First-principles data

Ce4AmN5 (I4/mmm) by r2SCAN meta-GGA -> ratio of absorption cross-section to particle volume for a small sphere suspended in water at wavelengths of 400 to 700 nm 12 μm²/μm³, ratio of absorption cross-section to particle volume for a small sphere suspended in water at wavelengths of 700 to 1350 nm 12 μm²/μm³
Cu5Au6Ga (Immm) by r2SCAN meta-GGA -> ratio of absorption cross-section to particle volume for a small sphere suspended in water at wavelengths of 400 to 700 nm 29 μm²/μm³, ratio of absorption cross-section to particle volume for a small sphere suspended in water at wavelengths of 700 to 1350 nm 1.1 μm²/μm³
Co4BP3 (Pm) by r2SCAN meta-GGA -> ratio of absorption cross-section to particle volume for a small sphere suspended in water at wavelengths of 400 to 700 nm 11 μm²/μm³, ratio of absorption cross-section to particle volume for a small sphere suspended in water at wavelengths of 700 to 1350 nm 3.1 μm²/μm³
Ti4BC2 (Cmcm) by r2SCAN meta-GGA -> ratio of absorption cross-section to particle volume for a small sphere suspended in water at wavelengths of 400 to 700 nm 13 μm²/μm³, ratio of absorption cross-section to particle volume for a small sphere suspended in water at wavelengths of 700 to 1350 nm 5.8 μm²/μm³
Zr2Ga2Al (P4/mbm) by r2SCAN meta-GGA -> ratio of absorption cross-section to particle volume for a small sphere suspended in water at wavelengths of 400 to 700 nm 11 μm²/μm³, ratio of absorption cross-section to particle volume for a small sphere suspended in water at wavelengths of 700 to 1350 nm 4.3 μm²/μm³
Y3Cu2Al4 (C2/m) by r2SCAN meta-GGA -> ratio of absorption cross-section to particle volume for a small sphere suspended in water at wavelengths of 400 to 700 nm 20 μm²/μm³, ratio of absorption cross-section to particle volume for a small sphere suspended in water at wavelengths of 700 to 1350 nm 5.6 μm²/μm³
La3RuBi (P63/mmc) by r2SCAN+rVV10 -> ratio of absorption cross-section to particle volume for a small sphere suspended in water at wavelengths of 400 to 700 nm 12 μm²/μm³, ratio of absorption cross-section to particle volume for a small sphere suspended in water at wavelengths of 700 to 1350 nm 5.2 μm²/μm³
Sr2AuGa5 (Cmcm) by r2SCAN meta-GGA -> ratio of absorption cross-section to particle volume for a small sphere suspended in water at wavelengths of 400 to 700 nm 14 μm²/μm³, ratio of absorption cross-section to particle volume for a small sphere suspended in water at wavelengths of 700 to 1350 nm 4.7 μm²/μm³
La2Ni3AuSn4 (P-4m2) by r2SCAN meta-GGA -> ratio of absorption cross-section to particle volume for a small sphere suspended in water at wavelengths of 400 to 700 nm 18 μm²/μm³, ratio of absorption cross-section to particle volume for a small sphere suspended in water at wavelengths of 700 to 1350 nm 7.8 μm²/μm³
V4Mo3Ir (P4/mmm) by r2SCAN meta-GGA -> ratio of absorption cross-section to particle volume for a small sphere suspended in water at wavelengths of 400 to 700 nm 9.1 μm²/μm³, ratio of absorption cross-section to particle volume for a small sphere suspended in water at wavelengths of 700 to 1350 nm 3.5 μm²/μm³
Ca2TaIr4Ge3 (P-4m2) by r2SCAN meta-GGA -> ratio of absorption cross-section to particle volume for a small sphere suspended in water at wavelengths of 400 to 700 nm 14 μm²/μm³, ratio of absorption cross-section to particle volume for a small sphere suspended in water at wavelengths of 700 to 1350 nm 5.1 μm²/μm³
TaRuRhPd (Pmmm) by r2SCAN meta-GGA -> ratio of absorption cross-section to particle volume for a small sphere suspended in water at wavelengths of 400 to 700 nm 7.3 μm²/μm³, ratio of absorption cross-section to particle volume for a small sphere suspended in water at wavelengths of 700 to 1350 nm 3.4 μm²/μm³
In12GaSn3 (P4/mmm) by r2SCAN meta-GGA -> ratio of absorption cross-section to particle volume for a small sphere suspended in water at wavelengths of 400 to 700 nm 4.1 μm²/μm³, ratio of absorption cross-section to particle volume for a small sphere suspended in water at wavelengths of 700 to 1350 nm 1.3 μm²/μm³
SrAg2O3 (Pmmn) by r2SCAN meta-GGA -> ratio of absorption cross-section to particle volume for a small sphere suspended in water at wavelengths of 400 to 700 nm 35 μm²/μm³, ratio of absorption cross-section to particle volume for a small sphere suspended in water at wavelengths of 700 to 1350 nm 0.93 μm²/μm³
Pd2PtCd (Cmmm) by r2SCAN meta-GGA -> ratio of absorption cross-section to particle volume for a small sphere suspended in water at wavelengths of 400 to 700 nm 20 μm²/μm³, ratio of absorption cross-section to particle volume for a small sphere suspended in water at wavelengths of 700 to 1350 nm 3.9 μm²/μm³
IrGa2 (Pnma) by r2SCAN meta-GGA -> ratio of absorption cross-section to particle volume for a small sphere suspended in water at wavelengths of 400 to 700 nm 9.3 μm²/μm³, ratio of absorption cross-section to particle volume for a small sphere suspended in water at wavelengths of 700 to 1350 nm 5.0 μm²/μm³
Y4PdAl (F-43m) by r2SCAN meta-GGA -> ratio of absorption cross-section to particle volume for a small sphere suspended in water at wavelengths of 400 to 700 nm 19 μm²/μm³, ratio of absorption cross-section to particle volume for a small sphere suspended in water at wavelengths of 700 to 1350 nm 5.6 μm²/μm³
Sr2MgPtO6 (Fm-3m) by r2SCAN meta-GGA -> ratio of absorption cross-section to particle volume for a small sphere suspended in water at wavelengths of 400 to 700 nm 8.7 μm²/μm³, ratio of absorption cross-section to particle volume for a small sphere suspended in water at wavelengths of 700 to 1350 nm 22 μm²/μm³
Ag6Au5Ga (Immm) by r2SCAN meta-GGA -> ratio of absorption cross-section to particle volume for a small sphere suspended in water at wavelengths of 400 to 700 nm 31 μm²/μm³, ratio of absorption cross-section to particle volume for a small sphere suspended in water at wavelengths of 700 to 1350 nm 1.5 μm²/μm³
CaMg4Sn3 (P4/mmm) by r2SCAN meta-GGA -> ratio of absorption cross-section to particle volume for a small sphere suspended in water at wavelengths of 400 to 700 nm 7.3 μm²/μm³, ratio of absorption cross-section to particle volume for a small sphere suspended in water at wavelengths of 700 to 1350 nm 1.5 μm²/μm³
LaNiP (P63/mmc) by r2SCAN meta-GGA -> ratio of absorption cross-section to particle volume for a small sphere suspended in water at wavelengths of 400 to 700 nm 16 μm²/μm³, ratio of absorption cross-section to particle volume for a small sphere suspended in water at wavelengths of 700 to 1350 nm 6.4 μm²/μm³
TiFe2P2 (P-3m1) by r2SCAN meta-GGA -> ratio of absorption cross-section to particle volume for a small sphere suspended in water at wavelengths of 400 to 700 nm 16 μm²/μm³, ratio of absorption cross-section to particle volume for a small sphere suspended in water at wavelengths of 700 to 1350 nm 5.6 μm²/μm³
Ir6Zn5Si (Immm) by r2SCAN meta-GGA -> ratio of absorption cross-section to particle volume for a small sphere suspended in water at wavelengths of 400 to 700 nm 18 μm²/μm³, ratio of absorption cross-section to particle volume for a small sphere suspended in water at wavelengths of 700 to 1350 nm 8.5 μm²/μm³
WMoBeB (Amm2) by r2SCAN meta-GGA -> ratio of absorption cross-section to particle volume for a small sphere suspended in water at wavelengths of 400 to 700 nm 13 μm²/μm³, ratio of absorption cross-section to particle volume for a small sphere suspended in water at wavelengths of 700 to 1350 nm 5.8 μm²/μm³